Calculated properties

## SnGeSi4 (space group P3m1), Si(Sn)^{0} defect (next to 3 Ge and 1 Si), 36-atom supercell
r2SCAN+SOC results
DOS near E_F (about ±0.4 eV): 0.043 states/eV per atom

## NbWV2O8 (space group Cm), Cl(O) defect (site 4 of 8), sublattice concentration 1/24
SOGGA results
DOS near E_F (about ±0.4 eV): 0.400 states/eV per atom
spin polarisation near the Fermi level: 63.62 %
total spin magnetic moment of the cell: 15.16 μB
largest atomic spin magnetic moment: 2.132 μB

## Hf4TiV2N7 (space group R3m)
r2SCAN results
remark: not the ground state; doubtful
DOS near E_F (about ±0.4 eV): 0.470 states/eV per atom

## Ta2TiC2Si (space group I4mm)
HSE12s results
DOS near E_F (about ±0.4 eV): 0.217 states/eV per atom